First-principles data

[GGA-PBEsol] Hf2Sn2SeS7 in P1 (remark: doubtful: the gap is so narrow that the bands may be inverted): electron effective mass = 0.57 m₀
[r²SCAN] TiWO5 in Pmn21, (100) surface, 7.6 Å film: electron affinity χ = 4.68 eV
[DFT-LDA] NiCuAl3 in P-3m1, Li substituting for Cu, 1 in 6 (remark: doubtful: it includes the strain energy of another functional's geometry): energy of substitution = 0.65 eV
[HSE] trigonal PbZnSSe in P3m1, (11-20) surface, 3.9 Å film (remark: doubtful: the cells may differ in a second way, such as a distortion that only some of them made, so their differences needn't come from the stated change): computed bandgap = 3.40 eV
[GGA-PBEsol] cubic Al3GaSb4 (aluminum gallium antimonide) in P-43m, neutral V_Al center, 32-atom cell: mean outward displacement of first-shell atoms from the defect site = -0.354 Å, maximum host-atom displacement = 0.370 Å
[r²SCAN] orthorhombic Zr2TaNbN4 (zirconium tantalum niobium nitride) in Pmm2, Ti_Nb center, 1 in 4: lattice parameter a = 3.066 Å, lattice parameter b = 5.504 Å, unit cell dimension c = 5.329 Å, mean dopant-site bond length (CN = 6) = 2.204 Å, volumetric strain based on volume per atom = -0.507 %
[PBEsol+D3(BJ)-ATM] 1T-TiTe2 in P-3m1, atomically thin sheet, 2 layers: cleavage energy E_cl = 0.97 J m⁻²
[GGA-PBE] Sn3S2Se4 in C2/m (remark: doubtful: it includes the strain energy of another functional's geometry): heat of formation = -0.33 eV/atom
[DFT-LDA] AuCu3-type YPt3, neutral V_Pt center, 32-atom cell: DOS within ~0.4 eV of E_F = 0.572 states/eV per atom
[GGA-PBE] rhombohedral WMo3 intermetallic in R-3m, (0001) surface, 5.5 Å film: DOS within ~0.2 eV of E_F = 1.110 states/eV per atom
[MACE-MPA-0 (machine-learned potential)] PdHg2Al in Pm: volume = 20.5 Å^3/atom
[HSE] Al4TeSeSO, atomically thin sheet (remark: doubtful): ionisation energy = 5.09 eV
[vdW-DF] Pt8S4SbSe11 in P3m1: DOS within ~0.4 eV of E_F = 0.253 states/eV per atom
[DFT-LDA] monoclinic HfSSe in C2/m, atomically thin sheet, 3 layers: electron effective mass = 0.33 m₀
[GGA-PBEsol] hexagonal Mn3Ir intermetallic in P63/mmc: heat of formation = -0.20 eV/atom
[GGA-PBE] monoclinic AgPS3 in C2/m, (110) surface, 22.6 Å film: ionisation energy = 5.68 eV
[SevenNet-0 (machine-learned potential)] rhombohedral Zn5SeTe4 in R3m: Hill shear modulus = 16.49 GPa, isotropic Young's modulus in the Voigt–Reuss–Hill (VRH) scheme = 44.07 GPa, C11 = 70.03 GPa, C12 = 33.57 GPa, C13 = 29.77 GPa, C33 = 76.74 GPa
[vdW-DF-cx] AlBNSb in P3m1, (11-20) surface, 3.4 Å film: ionisation energy = 4.94 eV
[r²SCAN+rVV10] cubic TaNb intermetallic in Pm-3m (remark: doubtful: it includes the strain energy of another functional's geometry): ΔH_mix from the Im-3m end members Ta and Nb = 2.397 meV/atom
[PBE+D3] zinc-blende GaP: computed bandgap = 1.63 eV [experiment: band gap = 2.25 eV (p-type)]
[r²SCAN+D3(BJ)] Al2TeSe in P63mc: lattice parameter a = 3.913 Å, unit cell dimension c = 16.96 Å
[MACE-MPA-0 (machine-learned potential)] YGaAl2O6 in R3: bulk elastic modulus = 173 GPa
[GGA-PBEsol] monoclinic HfZrTi4N6 (hafnium zirconium titanium nitride) in C2/m, (100) surface, 9.2 Å film: DOS within ~0.2 eV of E_F = 0.348 states/eV per atom
[PET-MAD-S 1.6 (machine-learned potential)] Zn5S3Se2 in R3m, (11-20) surface, 5.8 Å film: surface energy = 0.50 J m⁻²
[GGA-PBEsol] galena (PbS), (110) surface, 12.5 Å film: ionisation energy = 4.51 eV [experiment: PbS (Fm-3m): ionisation energy = 5 eV (photoemission threshold)]
[GGA-PBEsol] monoclinic Ni3Sn2Sb2 (nickel tin antimonide) in C2/m, (001) surface, 15.3 Å film: work function = 4.47 eV
[GGA-PBEsol] L11 CoPt: DOS within ~0.4 eV of E_F = 1.130 states/eV per atom, electron spin polarization in an energy window around E_F = -61.36 %, maximum site-projected spin moment = 1.860 μ_B [experiment: CoPt (CuAuI type, P4/mmm): ordered moment = 1.6 μB (for Co, atomically ordered)]
[HSE] zinc-blende AlN, (110) surface, 9.3 Å film: computed bandgap = 3.80 eV [experiment: bulk AlN (zincblende, F-43m): band gap = 5.34 eV]
[GGA-PBEsol] rhombohedral Cd2HfTiO6 (cadmium hafnium titanium oxide) in R3: heat of formation = -2.46 eV/atom
[GGA-PBEsol] rhombohedral NiAl3 intermetallic in R-3m, (11-20) surface, 7.0 Å film: surface energy = 1.44 J m⁻²
[r²SCAN] FeSi-type RuSi, (001) surface, 4.7 Å film (remark: doubtful: it includes the strain energy of another functional's geometry): surface energy = 2.14 J m⁻²
[GGA-PBEsol] wurtzite ZnO, N_O center, 6.25% N: total magnetization of the cell = 0.952 μ_B, maximum site-projected spin moment = 0.256 μ_B